Computed values

YScInN₃, film, in (010) orientation,, ca. 7 Å thick, in the ordered crystal's own setting / LDA / calculated band gap E_g: 1.1 eV
face-centered cubic metallic silver / GGA-PBE / N(E) within ~0.2 eV of E_F: 0.275 states/eV per atom / mean Fermi speed: 13.91 10⁵ m/s
α-thorium(IV) silicate, La_Th defect, 1/8 substitution / MACE-MPA-0+D3(BJ) (machine-learned potential) / substitution energy E_sub: 2.6 eV
KCaCO3F (P-6m2), (11-20) surface, 7.6 Å film / PBE+D3(BJ) / E_surf: 0.7 J m⁻²